Simulation summary

crystal, symmetry, method, remark, ΔEf [eV/atom]
CoFeTaSi, "F-43m, cubic", LDA, doubtful: it includes the strain energy of another functional's geometry, -0.5
Sr2CuZn, R3m, LDA, -, -0.1